Simulation summary

PBEsol gives La2Pd2SiAs(11-20) (P-6m2, hexagonal) (10.7 Å thick layer) a surface energy of 1.37 J/m2.

r²SCAN+D3(BJ) predicts that TaCuZn2(110) (P4mm, tetragonal) (7.9 Å thick layer) has a surface energy of 2.29 J/m2.

r2SCAN predicts that CsSnF2Br(010) (Cm, monoclinic) (7.1 Å thick layer) (remark: doubtful: it includes the strain energy of another functional's geometry) has a surface energy of 0.11 J/m2.

MACE-MPA-0 (machine-learned potential) predicts that Au4Zn(10-11) (R-3m, rhombohedral) (10.0 Å thick layer) has a surface energy of 0.67 J/m2.